DFT results

Cr2Ba2OSe2F2 in #139 | r²SCAN | real part of the dielectric function at 633 nm 7.3 | absorptive part ε2 of the complex permittivity for 633 nm light 1.2
Mg2BaCl6 in #162 | r²SCAN+rVV10 | mean net atomic charge of Ba from Bader analysis 1.66 e | mean net atomic charge of Mg from Bader analysis 1.74 e | mean net atomic charge of Cl from Bader analysis -0.86 e
PbTl3K3O8 in #166 | r²SCAN | ab-plane hole mass 2.1 m0 | effective hole mass along the crystallographic c axis 7.9 m0
Ir7Ni in #225 | r²SCAN | absolute value of the spin moment μS at the Ni site (SOC included) 1.05 μB | total spin magnetization with SOC 2.20 μB per formula unit
KCa2PuO6 in R3 | r²SCAN+U | net magnetization 0.10 μ_B/atom
Rb2MnSO4F3 in #14 | r²SCAN+U | mean net atomic charge of Rb from Bader analysis 0.92 e | mean net atomic charge of Mn from Bader analysis 2.01 e | mean net atomic charge of S from Bader analysis 4.06 e | mean net atomic charge of O from Bader analysis -1.42 e | mean net atomic charge of F from Bader analysis -0.75 e
ZrKCl14 in #1 | r²SCAN+rVV10 | volume magnetization μ0M 0.025 T
FeC6O2N6H8 in #12 | r²SCAN+rVV10 | largest magnetic moment from the spin density integrated over an atomic sphere 3.47 μB
Pd6La2BAs in #166 | r²SCAN | mean net atomic charge of La from Bader analysis 1.62 e | mean net atomic charge of Pd from Bader analysis -0.48 e | mean net atomic charge of B from Bader analysis 0.19 e | mean net atomic charge of As from Bader analysis -0.55 e
NpY6O12 in #148 | r²SCAN+U | nearest-neighbour bond length d(Np–O) 2.07 Å | nearest-neighbour bond length d(Y–O) 2.21 Å
MgNiRh2 in P4/mmm | r²SCAN | formation enthalpy -0.18 eV per atom
Pt2LaGe2 in #14 | r²SCAN (remark: metallic, and in good metals electrons carry most of the heat) | Pugh's ductility index (B/G) 2.69 | longitudinal sound velocity 4.20 km/s | shear wave velocity 2.10 km/s | mean sound speed 2.35 km/s | TD 260 K | κph,min 0.64 W/m-K
EuHCl in P4/nmm | HSE | calculated minimum direct band gap 2.34 eV
Al2PdNi in #123 | r²SCAN | mean net atomic charge of Ni from Bader analysis -1.40 e | mean net atomic charge of Pd from Bader analysis -2.20 e | mean net atomic charge of Al from Bader analysis 1.80 e
Al5NiZr in #123 | r²SCAN | modulus of rigidity (G) 73.8 GPa | Young's modulus (Y) 183 GPa | Poisson's ratio σ 0.24 | density 4.20 g cm⁻³ | B 117 GPa | elastic anisotropy index Aᵁ 0.18
Pb3Lu5 in #193 | r²SCAN | bare Drude plasma energy 1.87 eV | lowest principal unscreened plasma frequency 1.76 eV | lowest plasmon excitation energy 13.21 eV | solar energy absorption of an opaque layer 50 % | visible transmittance T_vis at a film thickness of 10 nm 19 % | spectral width of the hyperbolic regime 0.00 eV
SnRhCoZr in #216 | r²SCAN | volume-normalised absorption cross-section of a small spherical particle in water over 400–700 nm 8.1 μm²/μm³ | volume-normalised absorption cross-section of a small spherical particle in water over 700–1350 nm 2.3 μm²/μm³
TaPmCa2O6 in #7 | r²SCAN | nearest-neighbour bond length d(Ta–O) 1.98 Å | nearest-neighbour bond length d(Ca–O) 2.25 Å | nearest-neighbour bond length d(Pm–O) 2.31 Å
SrNiSe2O8 in #148 | r²SCAN+U | volume per atom 12.7 Å³ per atom
GeB3 in #74 | r²SCAN | Bader volume averaged over Ge sites 18.1 Å^3 | Bader volume averaged over B sites 8.2 Å^3
SrCe2S4 in I-42d | r²SCAN shifted to the HSE06 gap | static index of refraction (electronic only) 2.32 | electronic dielectric constant 5.39 | optical constant n at 589 nm 2.40 | long-wavelength Δn 0.012 | Δn at 589 nm 0.012 | Abbe coefficient 22
PdIr2Y5 in #140 | r²SCAN | N(EF) with SOC 0.86 per eV per atom
La2NiRh4Sb3 in P-4m2 | r²SCAN | modulus of rigidity (G) 36.1 GPa | Young's modulus (Y) 98.9 GPa | Poisson's ratio σ 0.37 | density 8.97 g cm⁻³ | B 125 GPa | elastic anisotropy index Aᵁ 0.48
Au4Cs5Br in #71 | HSE | calculated minimum direct band gap 2.83 eV | calculated band-gap energy (incl. SOC) 2.77 eV | calculated direct band gap with SOC 2.79 eV